Formula	Symmetry	Method	Heat of formation [eV/atom]
Ti₆Al₂O	P-3m1	r2SCAN meta-GGA	-0.94